Computed values

Rb2ZrCl4Br2 (010) surface [No. 12], thickness t = 3.6 Å | LDA | electron affinity 3.70 eV
LaHCl2 [R3m], sheet, 3 layers | r2SCAN+D3(BJ) (remark: doubtful) | electron affinity 3.28 eV
SrBeSbH (11-20) surface [No. 156], thickness t = 12.6 Å | PBEsol | electron affinity 3.30 eV
Cs3RbNa2As2 [P3m1], (11-20) surface, 10.8 Å film | PBEsol | electron affinity 2.29 eV
CsAsH2 (010) surface [No. 8], thickness t = 11.9 Å | PBEsol | electron affinity 1.70 eV
YAlCO (11-20) surface [No. 186], thickness t = 3.4 Å | r2SCAN | electron affinity 1.80 eV
Cu2AlBSe4 (100) surface [No. 82], thickness t = 10.8 Å | HSE06 | electron affinity 5.02 eV
Mg2AuGaSe4 (100) surface [No. 121], thickness t = 11.9 Å | HSE06 | electron affinity 4.49 eV
InGeTe [No. 166], free-standing 2D crystal, 1 monolayer | r2SCAN+rVV10 | electron affinity 4.93 eV
KLiS [P63/mmc], (11-20) surface, 6.2 Å film | r2SCAN | electron affinity 1.73 eV
Bi2Sb4STe8 [Cm], sheet, 1 layer | SCAN+rVV10 | electron affinity 4.47 eV
ZrTeS4, free-standing 2D crystal | PBEsol | electron affinity 4.80 eV
Mg2Pb2SnS5 (11-20) surface [No. 166], thickness t = 3.9 Å | r2SCAN | electron affinity 2.90 eV
Rb2PdH4 (100) surface [No. 136], thickness t = 11.6 Å | AM05 | electron affinity 0.99 eV
AlOCl, free-standing 2D crystal | LDA | electron affinity 4.07 eV
Cd3Zn2Se2Te3 [Imm2], (100) surface, 6.5 Å film | HSE06 | electron affinity 3.61 eV